First-principles data

Calculations on Li₂MgI₄ (Imma) with r2SCAN yield a ΔE vs. Cmmm order of 54.84 meV/atom.
With PBEsol, we obtain for YTaBi2O8 (Imm2) (remark: doubtful: the cells may differ in a second way, such as a distortion that only some of them made, so their differences needn't come from the stated change) a ΔE vs. Cmmm order of -11.20 meV/atom.
Calculations on HfCr₂N (Cm) with MS-B86bl (remark: doubtful: it includes the strain energy of another functional's geometry) yield a ΔE vs. Cmmm order of -1.862 meV/atom.
With PBEsol, we obtain for MgCd3O4 (Cmmm) (P2/m order) a ΔE vs. Cmmm order of 0.000 meV/atom.